crystal, system, method, remark, result
amorphous Ga-Zn oxide (Ga:Zn = 5:1), "Ga atom (bonded to 4 O at 1.82 to 1.90 Å) (the higher in coupling of 2 such), defect-free, quenched sample 5", HSE06 on r2SCAN geometries, such values missed their lab check; a learned potential made the glass, quadrupole coupling C_Q of ⁷¹Ga 18.7 MHz
amorphous In-Ga oxide (In:Ga = 1:2), "Ga atom (bonded to 4 O at 1.82 to 1.91 Å) (the higher in coupling of 2 such), defect-free, quenched sample 3", HSE06 on r2SCAN geometries, "such values missed their lab check; a learned potential made the glass; the sign means little, as η is near 1", quadrupole coupling C_Q of ⁷¹Ga 18.5 MHz
amorphous In-Ga-Zn oxide (In:Ga:Zn = 1:2:1), "Ga atom (bonded to 4 O; 3.46 Å from the defect) at an O vacancy holding one H (charge +1; as H on metal; the missing O was bonded to 1 In and 2 Ga; nearest metals Ga at 1.9 Å, In at 2.1 Å, Ga at 2.4 Å, Zn at 2.8 Å and In at 3.6 Å)", r2SCAN meta-GGA, such values missed their lab check; a learned potential made the glass, quadrupole coupling C_Q of ⁷¹Ga 21.0 MHz; field-gradient asymmetry η 0.58
amorphous In-Ga-Zn oxide (In:Ga:Zn = 3:2:1), "Ga atom (neighbours O at 1.82, 1.88 and 1.94 Å; H at 1.51 Å; nearest metal Zn at 2.76 Å; 1.51 Å from the defect) at an O vacancy holding two H (charge 0; as two H on metals; the missing O was bonded to 1 In and 2 Ga; nearest metals Ga at 2.1 Å, In at 2.1 Å, Ga at 2.4 Å, Ga at 3.2 Å and In at 3.7 Å)", HSE06 on r2SCAN geometries, such values missed their lab check; a learned potential made the glass, quadrupole coupling C_Q of ⁷¹Ga -38.8 MHz; field-gradient asymmetry η 0.74
amorphous In-Ga oxide (In:Ga = 1:5), "Ga atom (bonded to 5 O; 3.05 Å from the defect) at interstitial H (charge -1; as H on metal; nearest metals Ga at 1.6 Å, In at 2.1 Å, Ga at 3.0 Å, Ga at 3.0 Å and Ga at 3.3 Å)", LAK on r2SCAN geometries, such values missed their lab check; a learned potential made the glass; usually not the lowest form at this charge, quadrupole coupling C_Q of ⁷¹Ga 23.4 MHz
amorphous Ga-Zn-O with Ga:Zn = 2:1, "Ga atom (bonded to 4 O; 3.98 Å from the defect) at an O vacancy holding one H (charge -1; as H on metal; the missing O was bonded to 3 Ga; nearest metals Ga at 1.7 Å, Ga at 1.8 Å, Ga at 2.2 Å, Zn at 2.9 Å and Ga at 3.1 Å)", HSE06 on r2SCAN geometries, such values missed their lab check; a learned potential made the glass; metals trap two of the electrons, quadrupole coupling C_Q of ⁷¹Ga 15.9 MHz
amorphous Ga2O3 (a-Ga2O3), "Ga atom (bonded to 6 O at 1.91 to 2.10 Å), undefected host, quenched structure no. 5", r2SCAN meta-GGA, such values missed their lab check; a learned potential made the glass, quadrupole coupling C_Q of ⁷¹Ga 8.5 MHz; field-gradient asymmetry η 0.73
amorphous In-Ga-O with In:Ga = 2:1, "Ga atom (bonded to 6 O; 3.72 Å from the defect) at an O vacancy holding one H (charge +1; as H on metal; the missing O was bonded to 2 In and 2 Ga; nearest metals In at 1.9 Å, Ga at 2.0 Å, In at 2.1 Å, Ga at 2.9 Å and Ga at 3.6 Å)", LAK on r2SCAN geometries, such values missed their lab check; a learned potential made the glass; includes a lasting rearrangement of the glass, quadrupole coupling C_Q of ⁷¹Ga 23.9 MHz
amorphous Ga-Zn-O with Ga:Zn = 1:1, "Ga atom (bonded to 4 O at 1.83 to 1.88 Å) (the lower in coupling of 2 such), undefected host, quenched structure no. 8", HSE06 on r2SCAN geometries, such values missed their lab check; a learned potential made the glass, quadrupole coupling C_Q of ⁷¹Ga -8.5 MHz
a-InGaZnO (In:Ga:Zn = 2:3:1), "Ga atom (bonded to 4 O at 1.78 to 1.86 Å), undefected host, quenched structure no. 8", r2SCAN meta-GGA, such values missed their lab check; a learned potential made the glass, quadrupole coupling C_Q of ⁷¹Ga 19.4 MHz; field-gradient asymmetry η 0.35